Calculated properties

At the r2SCAN level, AgScSiSe4 [I-4] shows a hole effective mass (harmonic mean over directions) of 1.745 mₑ.

According to MS-B86bl, Cd3HgS3Se [R3m] has a hole effective mass (harmonic mean over directions) of 0.270 mₑ.

At the PBEsol level, RbPSe3 [Immm] (remark: doubtful) shows a hole effective mass (harmonic mean over directions) of 0.647 mₑ.

According to LDA, HfSn2GeO8 [Cmmm] has a hole effective mass (harmonic mean over directions) of 1.601 mₑ.

According to r2SCAN+SOC, LaThN2I [P21/m] (remark: doubtful) has a hole effective mass (harmonic mean over directions) of 1.647 mₑ.

At the HSE06 level, Ga3BN2P2 [P-4m2] (remark: doubtful) shows a hole effective mass (harmonic mean over directions) of 0.313 mₑ.

According to PBEsol, Tl2PbBr2I2 [C2/m] (remark: doubtful) has a hole effective mass (harmonic mean over directions) of 0.634 mₑ.

According to PBEsol, GaB3N4 [P-43m] has a hole effective mass (harmonic mean over directions) of 0.681 mₑ, a shear modulus (VRH average) of 239.9 GPa, a Hill-averaged Young's modulus of 574.3 GPa, a frequency of the highest optical mode at Γ in the computed cell of 1012 1/cm, a mixing energy relative to BN and GaN in the F-43m structure of 327.6 meV/atom and a Poisson's ratio (Hill) of 0.197.

At the r2SCAN level, NaLi2Ta3O6 [Cm] shows a hole effective mass (harmonic mean over directions) of 0.727 mₑ.

At the PBEsol level, LiBSiS4 [I-4] shows a hole effective mass (harmonic mean over directions) of 0.611 mₑ, a shear modulus (VRH average) of 25.12 GPa, a Hill-averaged Young's modulus of 64.18 GPa, a C11 of 82.46 GPa and a C12 of 17.22 GPa.

At the r2SCAN level, PbZn4SSe4 [I-4m2] shows a hole effective mass (harmonic mean over directions) of 0.806 mₑ.

According to mBJ, Hf2SnSiO8 [Cmm2] has a hole effective mass (harmonic mean over directions) of 2.442 mₑ.

According to r2SCAN+D3(BJ)-ATM, Al5As4Sb [I-4m2] (remark: doubtful) has a hole effective mass (harmonic mean over directions) of 0.282 mₑ.

According to PBEsol, MgBeHg2S4 (magnesium beryllium mercury sulfide) [I-42m] has a hole effective mass (harmonic mean over directions) of 0.319 mₑ, a shear modulus (VRH average) of 22.87 GPa, a Hill-averaged Young's modulus of 61.62 GPa, a C11 of 90.10 GPa and a C12 of 58.13 GPa.

At the rVV10 level, PN2Cl5 [P1] (remark: doubtful) shows a hole effective mass (harmonic mean over directions) of 4.331 mₑ.

At the r2SCAN level, Zn5S2SeTe2 [R3m] shows a hole effective mass (harmonic mean over directions) of 0.312 mₑ.

According to PBEsol, HgMg4STe4 [R3m] has a hole effective mass (harmonic mean over directions) of 0.202 mₑ, a shear modulus (VRH average) of 12.60 GPa, a Hill-averaged Young's modulus of 34.19 GPa, a C11 of 60.15 GPa and a C12 of 30.89 GPa.

At the LDA level, SrSnS2 (strontium tin sulfide) [Pmc21] (remark: doubtful: the gap is so narrow that the bands may be inverted) shows a hole effective mass (harmonic mean over directions) of 0.093 mₑ.

At the PBEsol level, Pt2AsP3 [P21] shows a hole effective mass (harmonic mean over directions) of 0.207 mₑ, a shear modulus (VRH average) of 115.8 GPa, a Hill-averaged Young's modulus of 287.4 GPa, a frequency of the highest optical mode at Γ in the computed cell of 467.9 1/cm, a Poisson's ratio (Hill) of 0.241 and an isotropic aggregate V_P of 5.926 km s⁻¹.

At the r2SCAN+D3(BJ)-ATM level, SrInAlTe2Se2 [Pnc2] shows a hole effective mass (harmonic mean over directions) of 0.785 mₑ, a frequency of the highest optical mode at Γ in the computed cell of 361.6 1/cm and a mixing energy relative to SrInAlTe4 and SrInAlSe4 in the P4/nbm structure of 19.88 meV/atom.

At the SCAN+rVV10 level, CsKScInCl6 [R3] (remark: doubtful) shows a hole effective mass (harmonic mean over directions) of 1.106 mₑ.

According to r2SCAN, KIrSe2 (potassium iridium selenide) [R3m] has a hole effective mass (harmonic mean over directions) of 0.965 mₑ.

At the PBEsol level, In2AlGaS2TeSe [Pm] shows a hole effective mass (harmonic mean over directions) of 0.577 mₑ, a shear modulus (VRH average) of 19.51 GPa, a Hill-averaged Young's modulus of 47.24 GPa, a frequency of the highest optical mode at Γ in the computed cell of 420.8 1/cm, a mixing energy relative to In2Ga2S2TeSe and In2Al2S2TeSe in the Pm structure of -3.108 meV/atom and a Poisson's ratio (Hill) of 0.210.

According to TASK, Cs3RbAs4H4 [P1] has a hole effective mass (harmonic mean over directions) of 0.856 mₑ.

According to r2SCAN, AlNbO4 [P2/c] (remark: doubtful) has a hole effective mass (harmonic mean over directions) of 2.018 mₑ.

According to r2SCAN+D4, BaLaAuS2Se [Cmcm] has a hole effective mass (harmonic mean over directions) of 0.654 mₑ.

According to r2SCAN, SrMgO2 (strontium magnesium oxide) [P3121] has a hole effective mass (harmonic mean over directions) of 3.308 mₑ.

According to PBEsol, LaBiO2Te [I4mm] has a hole effective mass (harmonic mean over directions) of 0.540 mₑ, a shear modulus (VRH average) of 33.57 GPa, a Hill-averaged Young's modulus of 87.43 GPa, a C11 of 152.0 GPa and a C12 of 51.88 GPa.

At the LDA level, Ba2TeI2 [R-3m] shows a hole effective mass (harmonic mean over directions) of 0.738 mₑ.

According to PBEsol, CaZn2Al2Se6 [P1] has a hole effective mass (harmonic mean over directions) of 1.102 mₑ, a shear modulus (VRH average) of 15.68 GPa, a Hill-averaged Young's modulus of 41.03 GPa, a Poisson's ratio (Hill) of 0.309 and an isotropic aggregate V_P of 3.707 km s⁻¹.

At the r2SCAN level, K2MgZnAs2 (potassium magnesium zinc arsenide) [P-4m2] (remark: doubtful) shows a hole effective mass (harmonic mean over directions) of 0.532 mₑ.

At the r2SCAN level, Ba3Sc2Cu2O5Te2 [I4/mmm] shows a hole effective mass (harmonic mean over directions) of 0.623 mₑ.